1. tetragonal Ir5Pd (No. 123): DFT (r2SCAN) calculated density 20.52 g cm⁻³, mean nearest-neighbour distance 2.698 Å, lattice constant a 2.728 Å, cell length c 11.61 Å, mean bond length between the Pd site and its 12 nearest neighbours 2.761 Å